[DFT (r2SCAN)] In5Ga3Al2Sb10 (Pm): alloy formation enthalpy from the Cm parent compounds Ga4AlSb5 and In4AlSb5 = 9.651 meV atom⁻¹